Crystal & System & Functional & Remark & Result \\
\hline
dissociation step *CCHCHCHCCCH$_2$CO → *CH$_2$CCCHCHCHC + *CO on the (211) facet of Rh & - & optB88-vdW//rev-vdW-DF2 & the same calculation in rev-vdW-DF2 missed its lab check & activation barrier from the adsorbed reactant 0.31 eV \\
the reaction Al(CH3)3* → Al(CH3)2* + CH3* on Al-terminated θ-CuAl2(001) precovered with 1.6 hfac per nm² & 1.83 nm² cell, hfac: hexafluoroacetylacetonate & r2SCAN+rVV10//rev-vdW-DF2 & the same calculation in rev-vdW-DF2 missed its lab check on clean surfaces' barriers; the surface itself rearranges; the barrier may be far too high, as the path may not begin at the reactant's lowest pose; the layer rearranges into a higher form than its reference, and a lower one may exist & activation barrier from the adsorbed reactant 0.20 eV \\
cyclo[CH(SiI)CHCHCHCH]* → Cp* + SiI* on Ni-terminated δ-Ni$_2$Si(100) (* = adsorbed, axes b < a < c) & - & optB88-vdW//rev-vdW-DF2 & the same calculation in rev-vdW-DF2 missed its lab check & activation barrier from the adsorbed reactant 0.61 eV \\
reaction Mo(PhEt)2* → Mo(cyclo[C(CHCH3)CHCHCHCHCH])(PhEt)* + H* on Mo(110) precovered with 0.6 PhEt per nm² & 1.75 nm² cell, PhEt: ethylbenzene & r2SCAN+rVV10//rev-vdW-DF2 & the same calculation in rev-vdW-DF2 missed its lab check on clean surfaces' barriers & activation barrier from the adsorbed reactant 0.17 eV; energy of the transition state less that on the clean surface, both relative to the gas 0.12 eV \\
the reaction AlClI2* → AlClI* + I* on Al/Co-terminated CoAl(110) & - & rev-vdW-DF2 & this method missed its lab check; an adsorbate has partly split & activation barrier from the adsorbed reactant 0.14 eV \\
splitting of adsorbed SiCl$_2$N(C(CH$_3$)(NCH$_3$))(CH$_3$) into surface-bound SiCl$_2$ and N,N'-dimethylacetamidinate fragments on the CoSi$_2$(111) face terminated by silicon & Me-amd: N,N'-dimethylacetamidinate & optB88-vdW//rev-vdW-DF2 & the same calculation in rev-vdW-DF2 missed its lab check & activation barrier from the adsorbed reactant 0.80 eV \\
the reaction AlCpCl2* → AlCpCl* + Cl* on Al-terminated Al3Ta(110) & - & rev-vdW-DF2 & this method missed its lab check; the top lies below the separated reactants or products & activation barrier from the adsorbed reactant 0.46 eV; energy of the transition state relative to the gas-phase reactant -2.00 eV \\
the reaction AlHBr2* → AlBr2* + H* on W(110) & - & r2SCAN+rVV10//rev-vdW-DF2 & the same calculation in rev-vdW-DF2 missed its lab check & activation barrier from the adsorbed reactant 0.19 eV; energy of the transition state relative to the gas-phase reactant -3.18 eV \\